{"formula": "free pair of neutral copper and arsenic atoms", "case": "lowest-energy spin-unrestricted solution found", "xc": "scalar-relativistic PBE0", "remark": "unlike r2SCAN's", "twice the total spin projection (2S_z) at 0.45 Å": 2}
{"formula": "free pair of neutral vanadium and copper atoms", "case": "head-on approach along the lowest potential curve found, at the stated c.m. energy", "xc": "scalar-relativistic r²SCAN", "remark": "not checked against measurements; r2SCAN's free V atom has a configuration that isn't the lowest in CCSD(T)", "closest-approach distance at 1 eV [Å]": 1.720, "closest-approach distance at 3 eV [Å]": 1.605, "closest-approach distance at 10 eV [Å]": 1.394, "closest-approach distance at 30 eV [Å]": 1.176, "closest-approach distance at 100 eV [Å]": 0.933, "closest-approach distance at 300 eV [Å]": 0.715}
{"formula": "reaction H2O2 + SiH(SiH3)3 → H2O + SiH(SiH3)2(OSiH3) in aqueous solution", "case": "purely implicit solvation in pure water, undissociated molecules at 1 M", "xc": "ωB97M-V/C-PCM//B3LYP-D4", "remark": "checked against only a few measurements", "Gibbs free energy change for the reaction at 25 °C [kJ/mol]": -480.0}
{"formula": "bare W(110) slab", "case": "reaction Mo(NMe2)4 → Mo(NMe2)3* + NMe2* (Mo(NMe2)4 = tetrakis(dimethylamido)molybdenum) at a full inhibitor layer of (dimethylamino)trimethylsilane (bound by SiMe3(NMe2) → SiC5H14N* + ½ H2; 2.0 per nm²), less one molecule per cell,, surface cell area 1.48 nm², p = 10 Pa", "xc": "transition-state theory on rev-vdW-DF2//r²SCAN+rVV10", "remark": "not checked against measurements; the product can fall back, so it assumes a further step that takes 1 s; with estimated vibrations", "log₁₀ of the net reaction rate per surface site (s⁻¹) at 150 °C, side reactions ignored": -2.6, "log₁₀ of the net reaction rate per surface site (s⁻¹) at 250 °C, side reactions ignored": -1.9, "log₁₀ of the net reaction rate per surface site (s⁻¹) at 350 °C, side reactions ignored": -1.4}
{"formula": "the gas-phase dissociation AgCl(C2H4)⁻ → Ag(C2H4) + Cl⁻", "xc": "ωB97M-V//ωB97X-D3(BJ)", "remark": "not checked against measurements", "dissociation energy at 0 K [eV]": 1.36}
{"formula": "an isolated pair of neutral Y and Ba atoms", "case": "lowest electronic state found, head-on collision, by centre-of-mass energy", "xc": "scalar-relativistic LDA", "remark": "not checked against measurements", "closest-approach distance at 1 eV [Å]": 2.282, "closest-approach distance at 3 eV [Å]": 2.118, "closest-approach distance at 10 eV [Å]": 1.865, "closest-approach distance at 30 eV [Å]": 1.589, "closest-approach distance at 100 eV [Å]": 1.265, "closest-approach distance at 300 eV [Å]": 0.972}
{"formula": "*CH2CHCH2 + *O → *CH2CHCH + *OH on Rh(111)", "xc": "r²SCAN+rVV10//rev-vdW-DF2", "remark": "not checked against measurements; the slab's lower magnetic state isn't used", "reaction energy with each species adsorbed separately [eV]": 0.28}
{"formula": "free pair of neutral cobalt and nickel atoms", "case": "lowest-energy spin-unrestricted solution found", "xc": "scalar-relativistic r²SCAN", "twice the total spin projection (2S_z) at 0.35 Å": 1, "twice the total spin projection (2S_z) at 0.4 Å": 3, "twice the total spin projection (2S_z) at 0.45 Å": 1, "twice the total spin projection (2S_z) at 0.5 Å": 3, "twice the total spin projection (2S_z) at 0.6 Å": 3, "twice the total spin projection (2S_z) at 0.7 Å": 3}
{"formula": "[Cu(C3H4N2)2(H2O)4]²⁺(aq)", "case": "octahedral, doublet, ligand bound by 2 ring N, protonated at ring N ×2; ligand, in any protonation state: imidazole", "xc": "B3LYP-D4/C-PCM with no outer waters", "length of the bond between Cu and the ring N of the ligand [Å]": 1.989, "shortest Cu–OH2 bond length [Å]": 2.067, "largest Cu–Ow bond distance [Å]": 2.425}
{"formula": "SiI3 adsorbed on Si-terminated t-MoSi2(112)", "xc": "rev-vdW-DF2", "adsorbate net charge from Bader charge analysis [e]": -0.27, "Δφ on adsorption at 1.24 nm² per adsorbate [eV]": 0.31, "top harmonic vibrational frequency of the adsorbed species [cm^-1]": 370}
{"formula": "A-La2O3", "case": "oxygen–silicon defect pair (O_i–Si_La), charge-state-specific ground-state geometry", "xc": "DFT-HSE06", "remark": "the supercell may bias an open shell's anisotropy; not checked against measurements", "change in defect formation energy at -1.5% volumetric strain under hydrostatic deformation, charge state +2, Fermi level at the VBM [meV]": 111, "change in defect formation energy at +1.5% volumetric strain under hydrostatic deformation, charge state +2, Fermi level at the VBM [meV]": -127, "formation enthalpy change of the defect in charge state +2 with -2% equibiaxial strain in the (001) plane, Fermi energy at the valence-band edge [meV]": -385, "formation enthalpy change of the defect in charge state +2 with +2% equibiaxial strain in the (001) plane, Fermi energy at the valence-band edge [meV]": 341, "formation energy at -1% strain under [100] uniaxial stress relative to the unstrained crystal, charge state +2, energetically most favourable orientation, Fermi level at the valence band maximum [meV]": -2, "formation energy at +1% strain under [100] uniaxial stress relative to the unstrained crystal, charge state +2, energetically most favourable orientation, Fermi level at the valence band maximum [meV]": -9}
{"formula": "the gas-phase dissociative electron attachment e⁻ + CoOI → CoO + I⁻", "xc": "PBE0-D3(BJ)//ωB97X-D3(BJ)", "remark": "not checked against measurements", "thermochemical onset at 0 K [eV]": -0.04}
{"formula": "Ti substituting for W in amorphous W36Si14N50", "case": "mean value over the sites sampled", "xc": "PBEsol on r²SCAN geometries", "remark": "not checked against measurements; a learned potential made the glass; some hops don't start from their lowest state; sites were chosen for an easy hop of the host's atom", "vacancy binding energy, Eb, with a neighbouring W vacancy (positive if attractive) [eV]": 0.02, "migration barrier into a neighboring W vacancy [eV]": 0.89, "activation energy offset from tungsten self-diffusion by vacancy hopping (migration energy difference minus vacancy binding energy) [eV]": -0.48}
{"formula": "diamond cubic Si", "sg": "Fd-3m", "case": "Al on Si's site next to Al on Si's site, charge -1, spin 1/2, about D3d symmetry, nucleus: Al with 3 Si at 2.40 to 2.41 Å and 1 Al at 2.64 Å, part of the defect and with the most spin, mean of 2 alike", "xc": "DD-PBE0 on HSE06 geometries", "²⁷Al quadrupolar coupling constant [MHz]": 10.8, "spin density integrated over the atom's Voronoi cell [electrons]": 0.259}
{"formula": "the gas-phase dissociative electron attachment e⁻ + SiO(OH) → Si(OH)⁻ + O", "xc": "B2GP-PLYP-D3(BJ)//ωB97X-D3(BJ)", "remark": "not checked against measurements", "thermochemical onset at 0 K [eV]": 5.35}
{"formula": "amorphous-phase InGaZnO4", "case": "Zn atom (bonded to 6 O; 3.89 Å from the defect) at interstitial H (charge -1; as H on metal; nearest metals In at 1.8 Å, In at 2.0 Å, Ga at 2.7 Å, Zn at 2.7 Å and Zn at 3.0 Å)", "xc": "DFT-r2SCAN", "remark": "not checked against measurements; a learned potential made the glass; usually not the lowest form at this charge; includes a lasting rearrangement of the glass; without the cell's charged background, about 0.2 eV higher per unit of positive charge; with the core hole its sign may differ", "initial-state Zn 1s core-level shift (CLS) from the mean Zn binding energy in the defect-free film [eV]": -0.19, "Zn 1s binding energy shift without final-state effects, relative to the same atom in the absence of the defect [eV]": -0.07}
{"formula": "first intermediate in the aqueous cleavage of the Si-N bond of Si(NH2)2F-NHSiH3 (a cluster model of silicon nitride) by F⁻", "case": "3 further explicit waters, etchant at 1 mol/L, associative path; at this point: adduct", "xc": "ωB97M-V/SMD//B3LYP-D4", "WBI(Si–N_leaving)": 0.73, "IAO-derived charge of the silicon center [e]": 1.79, "leaving-nitrogen IAO charge [e]": -1.19, "bond order (Wiberg) of the new Si–O linkage": 0.47}
{"formula": "Si–C bond cleavage in the SiC or SiCO cluster model Si(OH)F2-CH2SiH3 by F⁻ in aqueous solution", "case": "3 additional explicit H₂O, etchant at 1 mol L⁻¹, associative reaction path", "xc": "r²SCAN-D4/SMD//B3LYP-D4", "remark": "this method missed its lab check", "Δ‡G at 25 °C (greatest increase from the reactants or any preceding local minimum) [kJ/mol]": 121.2, "per-bond log10 TST rate (rate in s⁻¹) for 1 M etchant at T = 25 °C": -8.4}
{"formula": "wurtzite ZnO", "sg": "P63mc", "case": "oxygen monovacancy (V_O), charge state +2, free-carrier scattering neglected, defect concentration 1 × 10²⁰ cm⁻³, directionally averaged", "xc": "r²SCAN + T-matrix and Boltzmann transport", "remark": "this method missed its lab check on dopants that give free carriers; the defect's scattering is probably a little low; a lower structure may have been missed; this charge state may not be the stable one", "phonon thermal conductivity degradation (T = 300 K) [%]": 43, "increase in thermal resistivity at 300 K [m K/kW]": 16}
{"formula": "a 2-atom Ir cluster on bare β-Si3N4(0001)", "case": "unreacted with the surface", "xc": "rev-vdW-DF2", "remark": "the same calculation in r2SCAN+rVV10 missed its lab check; the surface is metastable, as it has a lower form", "energy of the heaped or upright form less the flat-lying form [eV]": 4.23}
{"formula": "Ru(PF2)2(PF3)* dissociation into Ru(PF2)(PF3)* and PF2* on Ru(0001)", "xc": "rev-vdW-DF2", "remark": "this method puts whole depositions too far uphill; a ligand is bound by another atom than usual", "reaction energy with each species adsorbed separately [eV]": 0.25}
{"formula": "gas-phase dissociation RuCpCl(CO)⁻ → RuCp(CO)⁻ + Cl", "xc": "ωB97M-V//ωB97X-D3(BJ)", "remark": "not checked against measurements", "dissociation energy at 0 K [eV]": 4.71}
{"formula": "reaction Al(CH3)Br2* → AlBr2* + CH3* on Al-terminated γ-TiAl(110)", "xc": "RPBE//rev-vdW-DF2", "remark": "this method puts whole depositions too far uphill", "reaction energy with each species adsorbed separately [eV]": 0.16}
{"formula": "gas-phase dissociation VO(OMe)3⁻ → V(OMe)3⁻ + O", "xc": "ωB97M-V//ωB97X-D3(BJ)", "remark": "not checked against measurements", "dissociation energy at 0 K [eV]": 6.62}